Calculated properties

Calculations on a (100) slab of SrRu2SiP (#107) (4.1 Å film) with DFT-PBEsol yield a vacuum work function of 3.83 eV.
With mBEEF, we obtain for the (010) surface of IrPdSi2 (P21/m) (8.8 Å film) a vacuum work function of 5.01 eV.